Computed values

Compound  Symmetry  Method  Result
CeIr3Si2  Imma  r2SCAN meta-GGA  abs(P(E_F)) 66 %
NpPdTe  #194  DFT (PBE)  abs(P(E_F)) 57 %; ferromagnetic stabilization energy relative to the lowest competing magnetic order 30 meV per magnetic atom
half-Heusler SnPtMn  -  r2SCAN meta-GGA  abs(P(E_F)) 26 %